bare (100) face of TiN, MoOCl4 adsorbed, 1.16 nm² cell by RPBE//r2SCAN+rVV10 (remark: not checked against measurements; the adsorbed molecule has a nearly broken bond) => molecular adsorption energy (negative if bound) -3.34 eV
bare tungsten(110), tetrakis(dimethylamido)molybdenum adsorbed on a full inhibitor layer of bis(dimethylamino)dimethylsilane (bound by SiMe2(NMe2)2 → SiC4H12N* + C2H6N*; 1.3 per nm²), 1.48 nm² cell by r2SCAN+rVV10 (remark: not checked against measurements) => molecular adsorption energy (negative if bound) -0.67 eV
OH-terminated amorphous Ta2O5 (4.7 OH nm⁻²), tetrakis(dimethylamido)hafnium adsorbed on a full inhibitor layer of aniline (bound by aniline + OH* → C6H6N* + H2O; 3.9 per nm²), less one molecule per cell,, 1.27 nm² cell by rev-vdW-DF2//r2SCAN+rVV10 (remark: not checked against measurements; one patch of a glass that a learned potential made; the slab has a lower form) => molecular adsorption energy (negative if bound) -0.67 eV
hydroxylated monoclinic ZrO2(-111) with 4.5 bridging OH nm⁻², H2O adsorbed on a full inhibitor layer of butanal (bound by butanal + H* → C4H9O*; 3.0 per nm²), 1.33 nm² cell by ωB97M-V//r2SCAN+rVV10 (remark: r2SCAN+rVV10 missed its lab check on layers' densities and losses) => molecular adsorption energy (negative if bound) -1.32 eV